Crystal; Symmetry; Case; Theory; Remark; Formation enthalpy [eV atom⁻¹]
Y3Te2Se2; C2/m; -; r2SCAN; -; -1.94
Pd2AgCu3; I4/mmm, #139; I4/mmm atomic arrangement with 67% mixed pairs; HSE06; doubtful: it includes the strain energy of another functional's geometry; -0.16
Ga4SeS3; Cmmm; -; PET-OMAD-S (machine-learned potential); -; -0.41
RbZnCrF6; P312, #149; -; PBEsol; -; -2.61
C8H18N2Te4; C2/m, #12; -; r2SCAN+rVV10; doubtful: it includes the strain energy of another functional's geometry; 0.01
KBiSTe; R3m, #160; R3m atomic arrangement with 50% mixed pairs; r2SCAN; -; -0.80
Zn2CoSn; P63/mmc; -; r2SCAN; -; 0.08
Pb3CdSSe3; Cm; -; MACE-MPA-0 (machine-learned potential); -; -0.53
ScAgCuAl; F-43m, #216; -; r2SCAN; -; -0.35
ordered Ta1.75Nb0.25C; Pm, #6; -; PET-MAD-S 1.6 (machine-learned potential); -; -0.70
Sc3Au2Zn2Ge2; Cm; -; r2SCAN; -; -0.68
Ca2Cd3Cu2; C2/m, #12; -; PBEsol; -; -0.22
Fe3Pt; P2/m, #10; -; HSE06; doubtful: it includes the strain energy of another functional's geometry; -0.26
OsSe2Br12; C2/m, #12; -; optB88-vdW; doubtful: it includes the strain energy of another functional's geometry; -0.43
TiTaCo2Al4; Pmm2, #25; -; PET-OMat-S (machine-learned potential); -; -0.32
Cd4Zn3S2Se5; R3m, #160; -; PET-OMat-S (machine-learned potential); -; -0.44